Substitutional Ta on the Hf site paired with substitutional Zr on the Hf site in ferroelectric orthorhombic HfO2 (charge 0, spin 1/2, about C1 symmetry, nucleus: O with 3 Hf at 2.12 to 2.24 Å and 1 Ta at 2.13 Å, 2.13 Å from the atom with the most spin) was studied in r²SCAN on HSE06 geometries (remark: the electron may be partly the host's own), where its quadrupole coupling eQVzz/h of ¹⁷O equals -1.87 MHz and its net spin on the atom (in its Voronoi cell) equals 0.041 electrons.
Substitutional F on the O site paired with substitutional Hf on the Al site in α-Al2O3 (R-3c) (charge +1, spin 1/2, about C1 symmetry, nucleus: O with 3 Al at 1.81 to 1.96 Å and 1 Hf at 2.12 Å, 2.12 Å from the atom with the most spin) was studied in r²SCAN on HSE06 geometries, where its quadrupole coupling eQVzz/h of ¹⁷O equals 2.24 MHz and its net spin on the atom (in its Voronoi cell) equals 0.074 electrons.
Within DD-PBE0 on HSE06 geometries, Al on Zr's site next to W on Hf's site in HfZrO4 (Pc) (polar orthorhombic phase, Hf and Zr in alternate (001) planes, charge -3, spin 1, about C1 symmetry, nucleus: O with 1 Hf at 2.03 Å, 1 Zr at 2.08 Å and 1 W at 2.10 Å, 2.1 Å from the atom with the most spin) (remark: the sign means little, as η is near 1) is found to have a quadrupole coupling eQVzz/h of ¹⁷O of -2.45 MHz.
Within r²SCAN on HSE06 geometries, substitutional Al on the Zr site paired with substitutional N on the O site in m-ZrO2 (charge -1, spin 1/2, on the O site with 3 Zr at a mean 2.09 Å, about C1 symmetry, nucleus: O with 3 Zr at 2.04 to 2.17 Å, 2.98 Å from the atom with the most spin) (remark: this charge is never the stable one) is found to have a quadrupole coupling eQVzz/h of ¹⁷O of -0.56 MHz and a net spin on the atom (in its Voronoi cell) of 0.024 electrons.
Within r²SCAN on HSE06 geometries, substitutional Al on the Y site paired with substitutional N on the O site in C-type Y2O3 (charge 0, spin 1/2, on the Y site with 6 O at a mean 2.28 Å, about C1 symmetry, nucleus: O with 4 Y at 2.23 to 2.34 Å, 3.14 Å from the atom with the most spin) is found to have a quadrupole coupling eQVzz/h of ¹⁷O of 0.88 MHz and a net spin on the atom (in its Voronoi cell) of 0.022 electrons.